Computed values

Compound  Case  Method  Axial stress at an applied strain of 18% [GPa]
Σ = 5 (210) symmetric tilt boundary about [001] in fcc copper decorated with substitutional germanium  one Ge atom per 0.14 nm² of boundary, pulled along its normal at 0 K with the lateral lattice held, 30-site bicrystal 3.6 Å across at its narrowest with boundaries 12 Å apart, strain counted from the clean bicrystal's length, tension positive  RPBE  7.7